Simulation summary

Compound	Case	Method	Remark	Harmonic normal-mode frequency [cm^-1]
α-cristobalite SiO2(101) surface with 4.9 single silanol groups per nm²	band of the rock of NH2 bonded to N (mixed with the bend of NH bonded to Mo and N; one mode per cell) at the reacting site after the step O-MoCl4* + N2H4 → O-MoCl3(NHNH2)* + HCl (earlier: MoCl5 binds at O-H and loses Cl as HCl), in-plane cell area of 1.6 nm²	DFT (PBEsol)	such values missed their lab check in r2SCAN+rVV10; the product may have lower forms	1178